Calculated properties

Q: What does HSE06 ΔSCF on r2SCAN+rVV10 geometries give for a C atom (in C3H7O; bonded to 3 H and C; one of 2 alike) of reacted acetone (turned into C3H7O (with H from the slab, on Si)) on (111) face of silicon whose topmost atoms each carry a single hydrogen atom (adsorbed at a surface density of 0.87 × 10¹⁴ per cm²) (remark: other products may be lower)?
A: The C 1s binding energy (referenced to the vacuum level of the adsorbate-free surface, calibrated to one measured line) is 289.46 eV.

Task: estimate the r2SCAN ΔSCF on r2SCAN+rVV10 geometries result for a C atom (in C11H10Co2O5; bonded to O and 2 Co) of the adsorbed product of the step CCTBA → CO* + C11H10Co2O5* (CCTBA dissociates at its Co-C bond) on TiN(100) (clean surface) (adsorbed at a surface density of 0.86 × 10¹⁴ per cm²) (remark: its lab check passed, but had no case like this; the product may have lower forms).
Answer: C 1s binding energy (referenced to the Fermi level, calibrated to one measured line) 286.01 eV

Task: estimate the r2SCAN ΔSCF on r2SCAN+rVV10 geometries result for a C atom (in CO; bonded to O, and to 3 Ti of the surface) of the adsorbed product of the step CoCp(CO)2 → Co(C5H5)(CO)* + CO* on clean Ti(0001) (adsorbed at a surface density of 0.84 × 10¹⁴ per cm²) (remark: its lab check passed, but had no case like this; the product may have lower forms).
Answer: C 1s binding energy (referenced to the Fermi level, calibrated to one measured line) 283.58 eV

Q: What does RPBE ΔSCF on r2SCAN+rVV10 geometries give for a C atom (in CH3; bonded to 3 H, and to Pt of the surface) of the adsorbed product of the step SiMe3* → SiMe2* + Me* (earlier: SiMe3(NMe2) dissociates at its bond to NMe2) on clean Pt(111) (adsorbed at a surface density of 0.94 × 10¹⁴ per cm²) (remark: its lab check passed, but had no case like this; the program warned about the relaxation's electronic state; the product may have lower forms)?
A: The C 1s binding energy (referenced to the Fermi level, calibrated to one measured line) is 283.20 eV.

Task: estimate the HSE06 ΔSCF on r2SCAN+rVV10 geometries result for a C atom (in C2H5; bonded to 2 H and C, and to Ge of the surface) of reacted AlEt3 (split into C4H10Al (on Ge) and C2H5 (on Ge)) on bare (100)-oriented germanium surface with asymmetric dimers in a primitive (2×2) pattern (adsorbed at a surface density of 0.78 × 10¹⁴ per cm²) (remark: its lab check passed, but had no case like this; other products may be lower).
Answer: C 1s binding energy (referenced to the vacuum level of the adsorbate-free surface, calibrated to one measured line) 288.63 eV

Q: What does PBEsol ΔSCF on r2SCAN+rVV10 geometries give for a C atom (in C4H9Si; bonded to 3 H and Si) of reacted SiMe4 (split into C4H9Si (on Si) and 3 × H (on N)) on bare β-Si3N4(0001) (coverage 0.67 per nm²) (remark: its lab check passed, but had no case like this; the surface is metastable, as it has a lower form; other products may be lower)?
A: The C 1s binding energy (referenced to the vacuum level of the adsorbate-free surface, calibrated to one measured line) is 289.92 eV.

Q: What does HSE06 ΔSCF on r2SCAN+rVV10 geometries give for a C atom (in C4H10Ga; bonded to 2 H, C and Ga; one of 2 alike) of reacted GaEt3 (split into C4H10Ga (on O) and C2H5 (on Zn)) on ZnO(0001) (wurtzite, hydroxylated, 5.6 bridging OH/nm²) (adsorbed at a surface density of 0.92 × 10¹⁴ per cm²) (remark: its lab check passed, but had no case like this; the slab has an unscreened polarization field; the slab's own field lowers the top's lines by roughly 0.2 eV against the substrate's; other products may be lower)?
A: The C 1s binding energy (referenced to the vacuum level of the adsorbate-free surface, calibrated to one measured line) is 286.77 eV.

Q: What does HSE06 ΔSCF on r2SCAN+rVV10 geometries give for a C atom (in C2H6Ga; bonded to 3 H and Ga; one of 2 alike) of the adsorbed product of the step N-H* + GaMe3 → N-GaMe2* + CH4 on GaN(10-10), with one NH2 on each top Ga and one H on each top N (coverage 1.01 per nm²) (remark: its lab check passed, but had no case like this; the product may have lower forms)?
A: The C 1s binding energy (referenced to the vacuum level of the adsorbate-free surface, calibrated to one measured line) is 288.01 eV.